{"formula": "amorphous InGaZnO4", "case": "Zn atom (with a share of the trapped electrons; neighbours O at 1.97, 1.98 and 2.09 Å; nearest metal In at 2.58 Å; 1.84 Å from the defect) at an O vacancy (charge 0; the missing O was bonded to 2 In and 2 Zn; nearest metals In at 1.7 Å, Zn at 1.8 Å, In at 2.4 Å, Ga at 3.0 Å and Zn at 3.5 Å)", "xc": "r2SCAN", "remark": "not checked against measurements; a learned potential made the glass; includes a lasting rearrangement of the glass; with the core hole its sign may differ", "initial-state Zn 1s binding-energy shift (relative to its element's mean in the defect-free film) [eV]": 0.31, "initial-state Zn 1s binding-energy shift (relative to the same atom without the defect) [eV]": 0.42}